{"formula": "bcc W(100) with an ordered adlayer of one O atom per primitive surface cell", "case": "primitive surface cell", "xc": "LAK + Boltzmann transport", "remark": "the same calculation in r2SCAN missed its lab check; the bare face reconstructs in a wider cell; the layer's order was imposed; the layer has no moiré or disorder to scatter from", "fraction of drift momentum lost in surface scattering, 1 - p (0 if specular)": 0.284, "surface-scattering contribution to the resistivity–thickness product per surface, thick-film limit [μΩ cm nm]": 6.50}
{"formula": "single N atom adsorbed on the bcc Mo(110) surface in each periodic cell", "case": "surface area per cell: 112 Å²", "xc": "LAK + Boltzmann transport", "remark": "the same calculation in r2SCAN missed its lab check", "fraction of drift momentum lost in surface scattering, 1 - p (0 if specular)": 0.413, "surface-scattering contribution to the resistivity–thickness product per surface, thick-film limit, averaged over current directions [μΩ cm nm]": 4.49, "dρ/d(1/t) per surface in the thick-film limit, J ∥ [001] [μΩ cm nm]": 5.39, "dρ/d(1/t) per surface in the thick-film limit, J ∥ [11̄0] [μΩ cm nm]": 3.59, "diffuse scattering cross-section per defect, σ_diff [Å²]": 35.9, "defect contribution to resistivity times film thickness, relative to the clean surface and normalized to 1 defect/nm² [μΩ cm nm]": 3.90}
{"formula": "Ru/Ir(111) (fcc) with one Ru adatom per cell", "case": "surface area per cell: 102 Å²", "xc": "PBEsol + Boltzmann transport", "remark": "the same calculation in r2SCAN missed its lab check", "fraction of drift momentum lost in surface scattering, 1 - p (0 if specular)": 0.762, "surface-scattering contribution to the resistivity–thickness product per surface, thick-film limit [μΩ cm nm]": 4.48, "diffuse scattering cross-section per defect, σ_diff [Å²]": 23.1, "defect contribution to resistivity times film thickness, relative to the clean surface and normalized to 1 defect/nm² [μΩ cm nm]": 1.36}
{"formula": "hcp Ru(0001) roughened by 0.5 monolayer of its own atoms on random lattice sites", "case": "mean value from 2 model surfaces, 101 Å² per periodic surface cell", "xc": "PBEsol + Boltzmann transport", "remark": "the same calculation in r2SCAN missed its lab check", "fraction of drift momentum lost in surface scattering, 1 - p (0 if specular)": 0.788, "surface-scattering contribution to the resistivity–thickness product per surface, thick-film limit [μΩ cm nm]": 5.66}
{"formula": "C-covered fcc Rh(100), 7.8 C atoms nm⁻², random deposition followed by annealing", "case": "mean value from 2 model surfaces, 116 Å² per periodic surface cell", "xc": "PBEsol + Boltzmann transport", "remark": "the same calculation in r2SCAN missed its lab check", "fraction of drift momentum lost in surface scattering, 1 - p (0 if specular)": 0.656, "surface-scattering contribution to the resistivity–thickness product per surface, thick-film limit [μΩ cm nm]": 4.40}
{"formula": "Al-terminated CsCl-type RuAl(100) with 16.1 O atoms per nm², deposited at random and annealed", "case": "mean value from 2 model surfaces, 142 Å² per periodic surface cell", "xc": "LAK + Boltzmann transport", "remark": "the same calculation in r2SCAN missed its lab check on pure metals; a wider cell would probably scatter more", "fraction of drift momentum lost in surface scattering, 1 - p (0 if specular)": 0.461, "surface-scattering contribution to the resistivity–thickness product per surface, thick-film limit [μΩ cm nm]": 3.79}